- rhombohedral nickel chromium titanium oxide (NiCr2TiO6) (R3): r2SCAN+U magnetization M 0.4 μ_B/atom
- tetragonal V-Rh-Ga compound VRh6Ga (P4/mmm): r2SCAN magnetization M 0.0 μ_B/atom
- V5CrGa2 (P-4m2): r2SCAN magnetization M 0.0 μ_B/atom
- tetragonal Mn-Ni-Pd compound MnNi2Pd9 (P4/mmm): r2SCAN magnetization M 0.8 μ_B/atom
- tetragonal sodium silver manganese iodide (NaAgMnI4) (I-4): r2SCAN+U+rVV10 magnetization M 0.7 μ_B/atom
- orthorhombic La-Y-Ru compound LaY2Ru (Cmcm): r2SCAN magnetization M 0.1 μ_B/atom
- triclinic rubidium aluminum uranium sulfide (RbAlUS4) (P-1): r2SCAN+rVV10 magnetization M 0.3 μ_B/atom
- Fe2Pt (Immm): r2SCAN magnetization M 2.2 μ_B/atom
- orthorhombic niobium iron silicide (Nb4Fe3Si5) (Amm2): r2SCAN magnetization M 0.0 μ_B/atom
- monoclinic FeHCl4 (P21/m): r2SCAN+U+rVV10 magnetization M 0.0 μ_B/atom
- rhombohedral Mg-Hf-Fe compound Mg2HfFe9 (R-3m): r2SCAN magnetization M 1.8 μ_B/atom
- Bi3MnO6 (Cmc21): r2SCAN+U magnetization M 0.4 μ_B/atom
- KCu2F8 (I422): r2SCAN magnetization M 0.1 μ_B/atom
- monoclinic IrCl4F6 (P21/c): r2SCAN+rVV10 magnetization M 0.3 μ_B/atom
- orthorhombic dicalcium manganate (Pbam): r2SCAN+U magnetization M 0.0 μ_B/atom
- orthorhombic Yb2O2(CO3) (Cmcm): r2SCAN magnetization M 0.0 μ_B/atom
- triclinic strontium manganese aluminum sulfide (Sr2MnAlS5) (P1): r2SCAN magnetization M 0.0 μ_B/atom
- trigonal rubidium neptunium titanium oxide (Rb3NpTi2O8) (P-3m1): r2SCAN magnetization M 0.1 μ_B/atom
- IrF4 (Cmce): r2SCAN+rVV10 magnetization M 0.2 μ_B/atom
- orthorhombic indium chromium sulfide (InCrS3) (Cmc21): r2SCAN+rVV10 magnetization M 0.0 μ_B/atom
- GdNi2Si2 (I4/mmm): r2SCAN magnetization M 0.0 μ_B/atom
- monoclinic sodium yttrium plutonium sulfide (Na2YPuS4) (P2/m): r2SCAN magnetization M 0.6 μ_B/atom
- orthorhombic rubidium copper manganese selenide (Rb2CuMnSe4) (Fddd): r2SCAN+rVV10 magnetization M 0.2 μ_B/atom
- monoclinic lanthanum palladium silicide (La3PdSi3) (C2/m): r2SCAN magnetization M 0.0 μ_B/atom